Simulation summary

DFT (r2SCAN) gives tetragonal BaSr2Au4 in I-42d a Bader partial charge averaged over Ba sites of 1.33 e, a Bader partial charge averaged over Sr sites of 1.42 e and a Bader partial charge averaged over Au sites of -1.04 e.
DFT (r2SCAN) predicts that tetragonal Ag3CrO4Cl in P4/nmm has an electric field gradient Vzz at Cr of -1.80 ×10²¹ V/m², a η of the EFG at Cr of 0.00, an abs(CQ) for Cr of 6.51 MHz, a highest NQR transition frequency for Cr of 3.26 MHz, an electric field gradient Vzz at Cl of 0.36 ×10²¹ V/m² and a η of the EFG at Cl of 0.00.
DFT (r2SCAN) predicts that tetragonal Ni15AlGe4 in P4/mmm has a magnetization of 0.093 T and a spin polarization P at the Fermi energy of -68 %.
DFT (r2SCAN) predicts that tetragonal VPd12Ga3 in P4/mmm has a PDOS(EF) of vanadium 3d orbitals per eV per atom of V of 1.67, a PDOS(EF) of palladium 4d orbitals per eV per atom of Pd of 0.69, a PDOS(EF) of gallium 4s orbitals per eV per atom of Ga of 0.15 and a PDOS(EF) of gallium 4p orbitals per eV per atom of Ga of 0.15.
r2SCAN+rVV10 predicts that hexagonal TaMoSe2S2 in P-6m2 has a (ρλ)_max (worst transport axis) of 179 ×10⁻¹⁶ Ω m² and a current spin polarisation P of 9 %.
DFT (r2SCAN) gives Zr4Ru3Pd in Pmmm a mean ε2 over 800–2500 nm (interband only, no Drude term) of 36.
DFT (r2SCAN) predicts that NaCaPuF6 in P3 has a shortest Na–F bond length of 2.31 Å, a shortest Ca–F bond length of 2.36 Å and a shortest Pu–F bond length of 2.37 Å.
r2SCAN+rVV10 gives NaScGe2Cl8 in P-1 a formation enthalpy of -1.64 eV per atom.
r2SCAN+rVV10 predicts that monoclinic Na3CeAc2S6 in C2/m has a total magnetic moment per atom of 0.08 μ_B/atom.
r2SCAN+rVV10 gives rhombohedral SrZrBi2 in R-3m a formation enthalpy of -0.77 eV per atom.
DFT (r2SCAN) gives tetragonal Sc2Rh5SnB2 in P4/mbm a (ρλ)_max (worst transport axis) of 119 ×10⁻¹⁶ Ω m².
DFT (r2SCAN) gives monoclinic Sc4W2Ge3C3 in C2/c a n(Sc 3d) per atom summed over filled states of 1.9, a barycentre of the filled part of the Sc 3d band referenced to the Fermi energy of -2.82 eV, a n(W 5d) per atom summed over filled states of 4.8, a barycentre of the filled part of the W 5d band referenced to the Fermi energy of -3.53 eV, a n(Ge 4s) per atom summed over filled states of 1.5 and a barycentre of the filled part of the Ge 4s band referenced to the Fermi energy of -8.86 eV.
r2SCAN+rVV10 gives orthorhombic CsErZnSe3 in Cmcm (remark: 4f levels left out) a pressure derivative of the band gap of -69.8 meV/GPa, a calculated slope of Eg versus the natural logarithm of volume of 2.01 eV, a calculated derivative of the smallest direct gap with respect to ln V of 0.25 eV and a hydrostatic bulk modulus of 28.9 GPa.
r2SCAN+U+rVV10 predicts that monoclinic BiMnCl6 in C2 has a VBM-referenced center of mass of the occupied Cl 3p partial DOS of -2.17 eV.
DFT (r2SCAN) gives tetragonal LiLa2Rh4As3 in P-4m2 a PDOS(EF) of lanthanum 5d orbitals per eV per atom of La of 0.35, a PDOS(EF) of lanthanum 4f orbitals per eV per atom of La of 0.062, a PDOS(EF) of rhodium 4d orbitals per eV per atom of Rh of 0.42, a PDOS(EF) of arsenic 4s orbitals per eV per atom of As of 0.014 and a PDOS(EF) of arsenic 4p orbitals per eV per atom of As of 0.23.
DFT (r2SCAN) predicts that orthorhombic Ba2Au3Al5 in Ibam has an elastic stiffness C11 of 92.9 GPa, an elastic stiffness C12 of 58.6 GPa, an elastic stiffness C13 of 56.0 GPa, an elastic stiffness C22 of 90.5 GPa, an elastic stiffness C23 of 50.3 GPa and an elastic stiffness C33 of 95.8 GPa.
r2SCAN+rVV10 shifted to the HSE06 gap gives triclinic GaSe2 in P-1 a calculated absorption onset energy minus bandgap of 0.11 eV, a direct-transition absorption onset at α = 10 × 10⁴ cm⁻¹ of 3.15 eV, a direct absorption coefficient at 589 nm of 2.5 per μm and a theoretical maximum power conversion efficiency of a 0.5 μm thick solar cell from direct absorption of 24.9 %.
DFT (r2SCAN) predicts that CaNi4Si6 in I-42m has an abs(CQ) for Ni of 6.14 MHz and a highest NQR transition frequency for Ni of 3.36 MHz.
DFT (r2SCAN) predicts that monoclinic Sr2Au6InGa in C2/m has a reflectance dip wavelength of 560 nm and a reflectance at the dip minimum of 61 %.
r2SCAN+U shifted to the HSE06 gap predicts that hexagonal Co3TeO8 in P6_3mc has a long-wavelength index of refraction of 2.62, an electronic part of the relative permittivity (εel) of 6.88, an optical constant n at 589 nm of 2.53, a long-wavelength birefringence of 0.350, a birefringence (λ = 589 nm) of 0.304 and a direct-transition absorption onset at α = 1 × 10⁴ cm⁻¹ of 1.80 eV.
DFT (r2SCAN) predicts that CaLaCu10 in Pmmm has an absorption cross section per unit volume of a small sphere in water from 400 to 700 nm of 25 μm²/μm³ and an absorption cross section per unit volume of a small sphere in water from 700 to 1350 nm of 3.6 μm²/μm³.
DFT (r2SCAN) gives BaAg2Nb2O7 in Imm2 an effective mass of electrons along the crystallographic b axis of 0.50 m0, an electron effective mass along a of 0.86 m0 and an electron m* (∥ c) of 1.4 m0.
DFT (r2SCAN) gives tetragonal Ca2Ag4Zn3In in P-4m2 a Bader partial charge averaged over Ca sites of 1.43 e, a Bader partial charge averaged over Ag sites of -0.66 e, a Bader partial charge averaged over Zn sites of -0.10 e and a Bader partial charge averaged over In sites of 0.09 e.
r2SCAN+U+rVV10 gives orthorhombic Tl2FeCl3F in Immm an electron effective mass along a of 0.23 m0, an effective mass of electrons along the crystallographic b axis of 0.35 m0 and an electron m* (∥ c) of 14 m0.